{"formula": "MoVS3Se", "sg": "P3m1", "case": "tungsten dopant on a vanadium site (next to 6 S), substitution level 1/6", "xc": "rVV10", "remark": "doubtful", "net magnetic moment of the simulation cell (spin only) [Bohr magnetons]": 3.12}
{"formula": "SrLaAuSTe2", "sg": "Cmcm", "xc": "DFT-PBEsol", "wavenumber of the lowest-lying optical phonon at the Brillouin zone centre (negative if imaginary) [1/cm]": 29.88}
{"formula": "MgRuO4", "sg": "I4_1/a", "xc": "DFT-r2SCAN", "atomic volume [Å3/atom]": 10.6}
{"formula": "W2S3Te", "sg": "R3m", "xc": "rev-vdW-DF2", "atomic volume [Å3/atom]": 19.7}
{"formula": "SrGe2P2", "sg": "R-3m", "case": "sheet, 1 layer thick", "xc": "HISS", "calculated direct band gap [eV]": 2.117}
{"formula": "Zr2C", "sg": "C2/m", "case": "sulfur dopant on a carbon site, substitution level 1/12", "xc": "DFT-PBEsol", "substitution energy [eV]": -1.13}
{"formula": "Sn5S6Se4", "sg": "C2/m", "case": "sheet, 2L", "xc": "HSE06+D3", "ionisation energy [eV]": 6.76}
{"formula": "Hf2ZrS4Se2", "case": "neutral Hf vacancy (site 2 of 2) in a sheet, 36-atom cell", "xc": "DFT-r2SCAN", "remark": "doubtful: the moment doesn't fit the electron count, so bands are partly filled on this k-mesh", "net magnetic moment of the simulation cell (spin only) [Bohr magnetons]": 1, "highest spin magnetic moment among all atomic sites [Bohr magnetons]": 0.233}
{"formula": "WPt3Cu2", "sg": "P4/mmm", "xc": "DFT-r2SCAN", "heat of formation [eV per atom]": -0.23}
{"formula": "Mg2SiO4", "sg": "P-3m1", "xc": "DFT-r2SCAN", "Voigt–Reuss–Hill shear modulus [GPa]": 74.29, "Young's modulus (Voigt–Reuss–Hill average) [GPa]": 186.1, "elastic stiffness constant C11 [GPa]": 187.2, "elastic stiffness constant C12 [GPa]": 82.03, "elastic stiffness constant C13 [GPa]": 65.45, "elastic stiffness constant C33 [GPa]": 362.7, "experiment": "Mg2SiO4 (forsterite (olivine), Pnma): shear modulus = 81.1 GPa (single crystal, 298 K, isotropic average); Mg2SiO4 (orthorhombic, Pnma): Young's modulus = 201 GPa (293 K, polycrystal average from single-crystal data)"}
{"formula": "YAgS2", "sg": "P2/m", "case": "mercury dopant on a silver site, substitution level 1/8", "xc": "WC", "remark": "doubtful", "net magnetic moment of the simulation cell (spin only) [Bohr magnetons]": 0.000, "highest spin magnetic moment among all atomic sites [Bohr magnetons]": 0.000}
{"formula": "CdO (10-11)", "sg": "P6_3/mmc", "case": "8.2 Å thick film", "xc": "DFT-HSE06", "specific surface energy [J/m²]": 0.91, "experiment": "CdO (Fm-3m): mean surface energy = 0.5 J/m² (rough surface enthalpy from heat of dissolution of powder, heat of solution calorimetry)"}
{"formula": "Cu3Nb2O8", "sg": "P-1", "xc": "SevenNet-0 (machine-learned potential)", "remark": "not the ground state", "Voigt–Reuss–Hill shear modulus [GPa]": 34.28, "Young's modulus (Voigt–Reuss–Hill average) [GPa]": 88.79, "polycrystalline Poisson's ratio ν (Hill average)": 0.295, "speed of sound (longitudinal, polycrystalline) [km/s]": 4.730, "isotropic aggregate V_S [km/s]": 2.550, "Debye temperature from elastic wave velocities [K]": 367.9}
{"formula": "In3GaSe4", "sg": "P1", "case": "neutral selenium vacancy defect (site 2 of 8), 32-site supercell", "xc": "HSE06+D3(BJ)", "calculated maximum bandgap in the neighbourhood of the Fermi energy [eV]": 0.952, "calculated gap between the highest occupied and lowest unoccupied levels [eV]": 0.952}
{"formula": "AlPSSe3", "sg": "P1", "case": "neutral selenium-on-sulfur antisite defect, supercell size: 36 atoms, reference: pure elements", "xc": "DFT-r2SCAN", "energy of formation [eV]": 0.33}
{"formula": "V6MoMn", "sg": "P4/mmm", "xc": "r2SCAN+rVV10", "D(E) averaged from about 0.4 eV below to about 0.4 eV above E_F [states/eV per atom]": 1.187}
{"formula": "MgCo", "sg": "Fd-3m", "case": "manganese dopant on a cobalt site (site 1 of 2), substitution level 1/12", "xc": "PBEsol+DMFT", "highest long-lived on-site d-electron moment in the paramagnetic (PM) phase [Bohr magnetons]": 2.485, "largest instantaneous d-shell magnetic moment [Bohr magnetons]": 2.900}
{"formula": "BaCoAuP (100)", "sg": "P4/nmm", "case": "5.7 Å thick film", "xc": "PBEsol+DMFT", "highest long-lived on-site d-electron moment in the paramagnetic (PM) phase [Bohr magnetons]": 0.220, "largest instantaneous d-shell magnetic moment [Bohr magnetons]": 1.379, "m*/m_band": 1.228}
{"formula": "α-WC", "case": "chromium dopant on a tungsten site, substitution level 1/18", "xc": "DFT-r2SCAN", "cell length a [Å]": 2.904, "c lattice constant [Å]": 2.825, "mean distance between the dopant and its 6 nearest neighbours [Å]": 2.163, "volume change per atom [%]": -0.973}
{"formula": "In3Ga2As2Sb3", "sg": "R3m", "case": "germanium dopant on an arsenic site (next to 4 In), substitution level 1/8", "xc": "DFT-HSE06", "substitution energy [eV]": 1.20}
{"formula": "Ta5Mn4Fe", "sg": "P4/mmm", "xc": "PET-OMat-S (machine-learned potential)", "atomic volume [Å3/atom]": 14.3}
{"formula": "YFeIrSi2", "sg": "I-4m2", "case": "Al substituting for Fe, 1 in 5", "xc": "DFT-r2SCAN", "substitution energy [eV]": -0.04}
{"formula": "Al2ScCd", "sg": "I4/mmm", "xc": "DFT-r2SCAN", "crystal density [g cm⁻³]": 4.707, "mean NN distance [Å]": 2.907, "cell length a [Å]": 4.198, "c lattice constant [Å]": 16.93, "average bond length from Al to its 14 closest atoms [Å]": 3.126}
{"formula": "Ta2NbGaN", "sg": "Cmc2_1", "xc": "DFT-r2SCAN", "K_0 [GPa]": 236}